Task: estimate the vdW-DF result for the rocksalt MgSe(1 1 0) surface (9.7 Å film).
Answer: γ_surf 0.82 J/m^2

Task: estimate the SevenNet-l3i5 (machine-learned potential) result for the SrCu₂O₃(1 0 0) surface (Pmmn) (3.9 Å film).
Answer: γ_surf 0.79 J/m^2

Task: estimate the revPBE result for the β-Ga₂O₃(1 0 0) surface (C2/m) (11.9 Å film) (remark: doubtful: it includes the strain energy of another functional's geometry).
Answer: γ_surf 0.37 J/m^2

Q: What does DFT (LDA) give for the (100) surface of Al2PAs (P-4m2) (6.0 Å film) (remark: doubtful: it includes the strain energy of another functional's geometry)?
A: The γ_surf is 1.06 J/m^2.

Task: estimate the DFT (r2SCAN) result for the (110) surface of HfSnS4 (Imma) (10.4 Å film).
Answer: γ_surf 0.43 J/m^2

Task: estimate the DFT (PBE) result for the InGaSb₂(112̄0) surface (P3m1) (4.5 Å film) (remark: doubtful: it includes the strain energy of another functional's geometry).
Answer: γ_surf 0.28 J/m^2

Task: estimate the SevenNet-l3i5 (machine-learned potential) result for the (100) surface of TaMoGe2Si2 (C2/m) (8.1 Å film).
Answer: γ_surf 0.90 J/m^2

Task: estimate the DFT (PBEsol) result for the IrPtGeSi(0 1 0) surface (P2₁/m) (3.6 Å film).
Answer: γ_surf 1.39 J/m^2